Calculated properties

With DFT-PBEsol, we obtain for Co_{i} in zincblende gallium(III) arsenide (F-43m) (defect charge +1, spin magnetic moment 2 μB) a Co–Ga interatomic distance (4 closest Ga neighbours) of 2.55 angstrom, a Co–Ga bond-stretching stiffness for each of the 4 Ga atoms closest to Co of 2.2 eV/Å², a Co–As interatomic distance (6 closest As neighbours) of 2.82 angstrom and a Co–As bond-stretching stiffness for each of the 6 As atoms closest to Co of 0.5 eV/Å².